{"compound": "YCrF6", "space_group": "Fm-3m", "method": "harmonic phonons (r²SCAN+U, with PBE+U's Born charges)", "minimum Γ-point optical phonon frequency using r2SCAN with a Hubbard U correction (imaginary modes negative) [1/cm]": -30, "highest zone-centre mode frequency from r²SCAN+U, neglecting LO–TO splitting [1/cm]": 650, "lowest phonon frequency at cell-doubling wave vectors (r2SCAN+U, negative if imaginary) [1/cm]": -29, "r2SCAN+U most negative phonon frequency (0 if no imaginary modes) [1/cm]": -30, "maximum phonon frequency (r2SCAN+U) [1/cm]": 669}
{"compound": "CoB2O3F2", "space_group": "Cmc2_1, No. 36", "method": "harmonic phonons (r²SCAN+U+rVV10, with PBEsol+U's Born charges)", "minimum Γ-point optical phonon frequency using r2SCAN with a Hubbard U correction (imaginary modes negative) [1/cm]": 76, "highest zone-centre mode frequency from r²SCAN+U, neglecting LO–TO splitting [1/cm]": 1131, "lowest phonon frequency at cell-doubling wave vectors (r2SCAN+U, negative if imaginary) [1/cm]": 46, "r2SCAN+U most negative phonon frequency (0 if no imaginary modes) [1/cm]": 0, "maximum phonon frequency (r2SCAN+U) [1/cm]": 1203, "average vibrational frequency from r2SCAN with a Hubbard U correction [1/cm]": 563}
{"compound": "elpasolite Cs2KFeF6", "system": "element: K", "method": "harmonic phonons (r²SCAN+U, with PBE+U's Born charges)", "minimum Γ-point optical phonon frequency using r2SCAN with a Hubbard U correction (imaginary modes negative) [1/cm]": 65, "highest zone-centre mode frequency from r²SCAN+U, neglecting LO–TO splitting [1/cm]": 514, "lowest phonon frequency at cell-doubling wave vectors (r2SCAN+U, negative if imaginary) [1/cm]": 52, "r2SCAN+U most negative phonon frequency (0 if no imaginary modes) [1/cm]": 0, "maximum phonon frequency (r2SCAN+U) [1/cm]": 514, "average vibrational frequency from r2SCAN with a Hubbard U correction [1/cm]": 201}